Computed values

A substitutional holmium impurity at the calcium site (Ho_Ca) in Sr5CaAl2O8F2 in Fmm2, No. 42 was studied in r²SCAN with HSE06 band edges (remark: further charges may be stable; 4f levels left out), where its trap level Et − Ev (1+/0) equals 5.04 eV and its trap depth Ec − Et (1+/0) equals 0.95 eV. A substitutional neodymium impurity at the mercury site (Nd_Hg) in Cu2HgIn2S5 in Cm, No. 8 was studied in r²SCAN with HSE06 band edges (remark: 4f levels left out), where its trap level Et − Ev (1+/0) equals 0.74 eV and its trap depth Ec − Et (1+/0) equals 0.01 eV. A zinc-on-nitrogen antisite (Zn_N) in Sr2ZnN2 in I4/mmm, No. 139 was studied in HSE, where its trap level Et − Ev (1+/0) equals 1.25 eV, its trap depth Ec − Et (1+/0) equals 0.42 eV, its trap level Et − Ev (0/1-) equals 1.49 eV and its trap depth Ec − Et (0/1-) equals 0.18 eV. Within r²SCAN with HSE06 band edges, a magnesium vacancy (V_Mg) in magnesium germanium arsenide in I-42d, No. 122 is found to have a trap level Et − Ev (2+/1+) of 0.17 eV, a trap depth Ec − Et (2+/1+) of 1.34 eV, a trap level Et − Ev (1-/2-) of 0.38 eV and a trap depth Ec − Et (1-/2-) of 1.13 eV. An aluminum vacancy neighboring a substitutional zinc impurity at the aluminum site (V_Al–Zn_Al) in alpha-alumina was studied in PBE0 (remark: Zn_Al–v_Al(+2) can rearrange into a lower defect; Zn_Al–v_Al(+1) can rearrange into a lower defect; Zn_Al–v_Al can rearrange into a lower defect), where its trap level Et − Ev (2+/1+) equals 0.76 eV. A barium vacancy (V_Ba) in Ba2CaTeO6 in Fm-3m, No. 225 was studied in r²SCAN with HSE06 band edges (remark: further charges may be stable), where its trap level Et − Ev (1-/2-) equals 1.03 eV and its trap depth Ec − Et (1-/2-) equals 4.19 eV. A substitutional gadolinium impurity at the cadmium site (Gd_Cd) in Cd3O2S in Cc, No. 9 (position 4a, x/a = 0.06, y/b = 0.23, z/c = 0.51) was studied in r²SCAN with HSE06 band edges (remark: further charges may be stable; 4f levels left out), where its trap level Et − Ev (1+/0) equals 1.13 eV and its trap depth Ec − Et (1+/0) equals 0.01 eV. A substitutional lithium impurity at the zinc site (Li_Zn) in Sr2Zn2O2SeS in P3m1, No. 156 (Wyckoff 1c, x = 2/3, y = 1/3, z = 0.26) was studied in r²SCAN with HSE06 band edges (remark: further charges may be stable), where its trap level Et − Ev (0/1-) equals 0.40 eV and its trap depth Ec − Et (0/1-) equals 2.70 eV. Fluorine at an interstitial site neighboring a substitutional phosphorus impurity at the silicon site (F_i–P_Si) in zinc-blende SiGe (ordered arrangement of the alloy atoms) was studied in HSE (remark: P_Si–F_i(+2) can rearrange into a lower defect), where its trap level Et − Ev (2+/0) equals 0.07 eV and its trap depth Ec − Et (2+/0) equals 1.03 eV. Within HSE, a tin vacancy (V_Sn) in Cs2CdSn3Se8 in P212121, No. 19 (position 4a, x/a = 0.24, y/b = 0.44, z/c = 0.32) (remark: further charges may be stable) is found to have a trap level Et − Ev (2+/0) of 1.10 eV, a trap depth Ec − Et (2+/0) of 0.92 eV, a trap level Et − Ev (0/2-) of 1.69 eV and a trap depth Ec − Et (0/2-) of 0.32 eV. Within r²SCAN with HSE06 band edges, hydrogen at an interstitial site (H_i) in ferroelectric barium aluminate is found to have a trap level Et − Ev (1+/1-) of 3.73 eV and a trap depth Ec − Et (1+/1-) of 2.07 eV. Within r²SCAN+rVV10 with HSE06 band edges, La on Sr's site in SrMg2Bi2 in P-3m1 is found to have a trap level Et − Ev (1+/0) of 1.12 eV and a trap depth Ec − Et (1+/0) of 0.00 eV.